Calculated properties

| Crystal | Case | Functional | Remark | Result |
|---|---|---|---|---|
| Cl-terminated Si(100)-(2×1) with 3.4 Cl per nm² replaced by F | one impact of a neutral 25 eV Ar atom, incident along the surface normal, aim point 0.1 Å from the topmost Si, trajectory 0.58 Å from F (1.5 Å above the top) and 0.10 Å from a top Si, T = 0 K, depth measured down from the topmost host atom (negative above) | r2SCAN molecular dynamics | one trajectory, not a mean | gain in potential energy (at 343 fs) 10.23 eV; gain in potential energy (at 469 fs) 9.27 eV |
| uncovered Mo(110) substrate | one impact of a neutral 25 eV Ne atom, incidence: normal, impact parameters: 0.87 Å (first-layer Mo) and 0.84 Å (Mo, 2.1 Å deep), slab temperature: 0 K, depth origin: topmost host atom, positive downward | r2SCAN molecular dynamics | one trajectory, not a mean | gain in potential energy (at 0.8 fs) -0.02 eV; gain in potential energy (at 5 fs) 0.03 eV; gain in potential energy (at 9.3 fs) 0.36 eV; gain in potential energy (at 13.5 fs) 2.48 eV; gain in potential energy (at 19.6 fs) 15.87 eV; gain in potential energy (at 27 fs) 6.77 eV |
| TMS-capped α-cristobalite SiO2(101) with 2.4 nm⁻² OSi(CH3)3 and 2.4 nm⁻² OH | recoil ejection of OH from the surface, one run with OH recoiling as a unit at an initial 7.402 eV along the outward normal, bound to the surface by 1 O–Si bond, its O starting 4.38 Å below the uppermost atom, 1.63 nm² supercell at 0 K | r2SCAN molecular dynamics | - | gain in potential energy (at 87.02 fs) 6.60 eV; gain in potential energy (at 109.52 fs) 6.61 eV; gain in potential energy (at 130.52 fs) 6.46 eV; gain in potential energy (at 153.02 fs) 6.32 eV; gain in potential energy (at 175.52 fs) 6.26 eV; gain in potential energy (at 198.02 fs) 6.38 eV |
| monoclinic HfO2 (-111) slab, initially bare and then modified by exchanging O for 2 Cl (5.3 per nm²) | recoil ejection of HfCl2 from the surface, 19.99 eV outward normal kick, whole HfCl2 moiety with shared ligands, anchored by 4 Hf-O and 2 Cl-Hf bonds, Hf 5.73 Å below the highest atom, 1.31 nm² cell, 0 K, 1 trajectory | r2SCAN molecular dynamics | may be off, as the trajectory didn't conserve energy well | gain in potential energy (at 14.58 fs) 2.44 eV; gain in potential energy (at 29.61 fs) 5.03 eV; gain in potential energy (at 45.84 fs) 6.49 eV; gain in potential energy (at 63.32 fs) 8.44 eV; gain in potential energy (at 81.05 fs) 9.32 eV; gain in potential energy (at 105.89 fs) 10.31 eV |